HSE06 hybrid DFT predicts that Na2HfBr6 in P-31m has a calculated smallest direct gap of 4.45 eV, a calculated band gap in the presence of spin-orbit coupling of 4.24 eV and a calculated spin-orbit-corrected direct band-gap energy of 4.29 eV.